Simulation summary

At the PET-OMAD-S+D3(BJ) (machine-learned potential) level, rhombohedral BiSbSeTe<sub>2</sub> (No. 160) (+1.5% (0001) biaxial strain) (remark: without LO-TO splitting) shows a highest phonon wavenumber at q = 0 (without LO–TO splitting) of 165 1/cm.
At the LDA level, RuCo2NiSi8 (Cmmm) (+2% biaxial strain in the (001) plane, other dimensions held) shows a calculated VBM–CBM gap of 0.0 eV.
At the GW (G0W0@PBE) level, trigonal Al<sub>4</sub>Te<sub>2</sub>SeS (No. 156) (lattice parameters set to Ga<sub>4</sub>Te<sub>2</sub>SeS values) shows a calculated direct band gap of 1.693 eV.
According to GGA-PBEsol, hexagonal BaS (No. 194) (+2.4% strain applied along the [1-100] axis) has a strain averaged over the two transverse directions of -0.669 %.